{"compound": "MoO(OH)Br₂(ads) on the mixed Mo–Si termination of tetragonal MoSi₂(110)", "method": "optB88-vdW//rev-vdW-DF2", "remark": "the same calculation in rev-vdW-DF2 missed its lab check", "formation energy (against Mo(s), HBr(g), H2O(g) and H2(g)) [eV]": -5.14}
{"compound": "As vacancy near the interface of pseudomorphic In₀.₅Al₀.₅As on In₀.₅Ga₀.₅As(001)", "system": "0.7 Å into the In0.5Ga0.5As from interface 1, at a site bonded to 1 Al + 1 Ga + 2 In, Fermi level at the VBM of In0.5Ga0.5As, against grey As", "method": "hybrid DFT (HSE06)", "remark": "one site in one model; not checked against measurements", "formation energy (charge +3) [eV]": 2.95, "formation energy (charge +2) [eV]": 2.93, "formation energy (charge +1) [eV]": 2.35, "formation energy (charge 0) [eV]": 3.12, "formation energy (charge -1) [eV]": 3.83, "formation energy (charge -2) [eV]": 5.01}
{"compound": "In on Al's site near the interface of Al2O3 on As-terminated In0.5Ga0.5As(001)", "system": "1.3 Å into the amorphous Al2O3 from interface 1, the upper As-terminated (001) face of In0.5Ga0.5As against Al2O3, at a site bonded to 4 O, Fermi level at the VBM of In0.5Ga0.5As, against tetragonal In and fcc Al", "method": "hybrid DFT (HSE06)", "remark": "one site in one model; a hybrid's energy for a metal is a doubtful reference; not checked against measurements", "formation energy (charge 0) [eV]": 2.95}
{"compound": "OH on Al/Ru-terminated RuAl(110)", "method": "r2SCAN+rVV10//rev-vdW-DF2", "remark": "the same calculation in rev-vdW-DF2 missed its lab check; the slab's lower magnetic state isn't used", "formation energy (against H2O(g) and H2(g)) [eV]": -0.86}
{"compound": "adsorbed SiHI₂ on the Ni-terminated δ-phase Ni₂Si(100) slab (lattice parameters b < a < c) with a preadsorbed CH₂CHCH₂ coverage of 2.9 nm⁻²", "system": "1.05 nm² cell", "method": "r2SCAN+rVV10//rev-vdW-DF2", "remark": "the same calculation in rev-vdW-DF2 missed its lab check on clean surfaces; the layer rearranges into a higher form than its reference, and a lower one may exist", "formation energy (against HI(g), SiH4(g) and H2(g)) [eV]": -3.24}
{"compound": "fluorine interstitial (F_i) in amorphous Ga-Zn oxide with Ga:Zn = 1:1", "system": "at a site where it rests at charge -1 as a fluoride ion, with F bonded to Zn at 2.07 Å, Zn at 2.11 Å, Zn at 2.27 Å, Fermi level at the conduction band minimum, against ½F2", "method": "hybrid DFT (HSE06)", "remark": "a learned potential made the glass; not checked against measurements; one site in one model", "formation energy (charge -1) [eV]": -3.54}
{"compound": "CH3O adsorbed on Mo(110) precovered with 6.2 I per nm²", "system": "1.12 nm² cell", "method": "rev-vdW-DF2", "remark": "this method missed its lab check on clean surfaces", "formation energy (against CH4(g), H2O(g) and H2(g)) [eV]": -0.12, "change in adsorption energy from the clean surface (positive if weaker) [eV]": 0.41}
{"compound": "CHCHCHCHCHCO adsorbed on Rh(100)", "method": "RPBE//rev-vdW-DF2", "remark": "the same calculation in rev-vdW-DF2 missed its lab check", "formation energy (against CH4(g), H2O(g) and H2(g)) [eV]": 7.52}
{"compound": "AlH(EtCp) adsorbed on Al-terminated Ni2Al3(10-11)", "method": "optB88-vdW//rev-vdW-DF2", "remark": "the same calculation in rev-vdW-DF2 missed its lab check", "formation energy (against Al(s), CH4(g) and H2(g)) [eV]": 5.57}
{"compound": "Cu(cyclo[CH2CH2CHCHCH2CHCHCH])(hfac) adsorbed on Al/Cu-terminated η2-CuAl(001) (axes b < c < a)", "system": "hfac: hexafluoroacetylacetonate", "method": "r2SCAN+rVV10//rev-vdW-DF2", "remark": "the same calculation in rev-vdW-DF2 missed its lab check; close to its periodic image, so may depend on the cell's size", "formation energy (against Cu(s), CH4(g), H2O(g), HF(g) and H2(g)) [eV]": 16.16}
{"compound": "Cl_O defect in a-In-Zn-O (In/Zn = 1/3)", "system": "at an O site originally bonded to In at 2.08 Å, In at 2.11 Å, Zn at 2.15 Å, In at 2.35 Å, Fermi level at the conduction band minimum, against ½Cl2 and ½O2", "method": "DFT (r2SCAN)", "remark": "a learned potential made the glass; not checked against measurements; one site in one model; includes a lasting rearrangement of the glass", "formation energy (charge +1) [eV]": 0.87}
{"compound": "atomic W adsorbed on Si-terminated tetragonal WSi2(112) precovered with 14.5 Si per nm²", "system": "1.24 nm² cell", "method": "rev-vdW-DF2", "remark": "this method missed its lab check on clean surfaces; an adsorbed state may be short-lived; the search may have missed a lower arrangement of the layer", "formation energy (against W(s)) [eV]": 0.68, "change in adsorption energy from the clean surface (positive if weaker) [eV]": -0.78}
{"compound": "CCHCHCHCC/Ir(100) adsorption system", "method": "r2SCAN+rVV10//rev-vdW-DF2", "remark": "the same calculation in rev-vdW-DF2 missed its lab check", "formation energy (against CH4(g) and H2(g)) [eV]": 6.04}
{"compound": "H interstitial near the o-HfO₂(100)/a-SiO₂ interface", "system": "4.0 Å into the orthorhombic HfO2 from interface 2, bonded to 1 O at charge +1, bonded to 3 Hf at charge -1, Fermi level at the VBM of orthorhombic HfO2, against H2 molecules", "method": "hybrid DFT (HSE06)", "remark": "one site in one model; not checked against measurements", "formation energy (charge +1) [eV]": -2.72, "formation energy (charge -1) [eV]": 5.26}
{"compound": "vacant O site near the boundary between non-crystalline La₂O₃ and non-crystalline HfO₂", "system": "5.8 Å into the amorphous La2O3 from interface 2, at a site bonded to 4 La, Fermi level at the VBM of amorphous La2O3, against O2 molecules", "method": "hybrid DFT (HSE06)", "remark": "one site in one model; a lower electronic state wasn't relaxed; includes a wider rearrangement of the stack; not converged with the cell's size; not checked against measurements", "formation energy (charge 0) [eV]": 6.14}
{"compound": "C occupying one Si site near the interface between (11̄00)-oriented 4H-SiC and its SiO₂ overlayer", "system": "0.3 Å into the 4H-SiC from interface 2, at a site bonded to 3 C + 1 O, Fermi level at the VBM of 4H-SiC, against graphite and Si", "method": "DFT (r2SCAN)", "remark": "one site in one model; includes a wider rearrangement of the stack; not checked against measurements", "formation energy (charge +2) [eV]": 4.80}
{"compound": "V_OH defect (one H inside an O vacancy) in a-In-Ga-Sn-O with In:Ga:Sn = 4:1:1", "system": "mean over sites, Fermi level at the conduction band minimum, against ½O2 and ½H2", "method": "HISS", "remark": "a learned potential made the glass; not checked against measurements", "formation energy (charge +1) [eV]": 3.35}
{"compound": "F_O defect in a-Ga-Zn-O (Ga/Zn = 5/1)", "system": "at an O site originally bonded to Ga at 1.84 Å, Ga at 1.86 Å, Zn at 2.03 Å, Fermi level at the conduction band minimum, against ½F2 and ½O2", "method": "HSE06 (relaxed in HSE06)", "remark": "a learned potential made the glass; not checked against measurements; one site in one model; the ion has left its site, so it's more like an interstitial near a neutral vacancy", "formation energy (charge -1) [eV]": -0.04}
{"compound": "Zn on Si's site near the interface of pseudomorphic Si0.75Ge0.25 on Si(001)", "system": "2.0 Å into the Si from interface 1, at a site bonded to 4 Si, Fermi level at the VBM of Si0.75Ge0.25, against hcp Zn and Si", "method": "hybrid DFT (HSE06)", "remark": "one site in one model; a hybrid's energy for a metal is a doubtful reference; not checked against measurements", "formation energy (charge 0) [eV]": 2.35, "formation energy (charge -1) [eV]": 2.39, "formation energy (charge -2) [eV]": 2.79}
{"compound": "an O vacancy near the interface of HfSiO4 on Si(001)", "system": "0.7 Å into the amorphous HfSiO4 from interface 2, the lower (001) face of Si against HfSiO4, at a site bonded to 2 Hf + 1 Si, Fermi level at the VBM of Si, against O2 molecules", "method": "DFT (r2SCAN)", "remark": "one site in one model; not converged with the cell's size; a lower structure may be missing; not checked against measurements", "formation energy (charge +2) [eV]": 5.88}
{"compound": "N(CH3)2 adsorbed on Si-terminated Mo3Si(110) precovered with 11.8 Si per nm²", "system": "1.35 nm² cell", "method": "r2SCAN+rVV10//rev-vdW-DF2", "remark": "the same calculation in rev-vdW-DF2 missed its lab check on clean surfaces; the surface itself rearranges", "formation energy (against CH4(g), NH3(g) and H2(g)) [eV]": 0.94, "change in adsorption energy from the clean surface (positive if weaker) [eV]": -0.26}
{"compound": "a Si vacancy near the interface of SiO2 on relaxed Si0.5Ge0.5(001)", "system": "3.3 Å into the Si0.5Ge0.5 from interface 2, at a site bonded to 2 Ge + 2 Si, Fermi level at the VBM of Si0.5Ge0.5, against Si", "method": "HISS", "remark": "one site in one model; a nearby site is lower; a lower state of another sort isn't counted; not checked against measurements", "formation energy (charge -1) [eV]": 4.39, "formation energy (charge -2) [eV]": 5.54}
{"compound": "oxygen interstitial (O_i) in amorphous In-Ga oxide with In:Ga = 1:5", "system": "at a site where it rests at charge 0 as a peroxide ion, with O bonded to Ga at 1.97 Å, Ga at 2.01 Å, and O bonded to Ga at 1.95 Å, In at 2.23 Å, Fermi level at the conduction band minimum, against ½O2", "method": "HISS", "remark": "a learned potential made the glass; not checked against measurements, and a related check on crystals missed; one site in one model", "formation energy (charge -2) [eV]": -2.39}
{"compound": "H_i near the interface between amorphous SiO₂ and β-Ga₂O₃(010)", "system": "3.4 Å into the amorphous SiO2 from interface 1, bonded to 1 O at charge +1, bonded to 1 Si at charge -1, Fermi level at the VBM of β-Ga2O3, against H2 molecules", "method": "hybrid DFT (HSE06)", "remark": "one site in one model; its depth differs with its charge; not checked against measurements", "formation energy (charge +1) [eV]": -3.59, "formation energy (charge -1) [eV]": 4.93}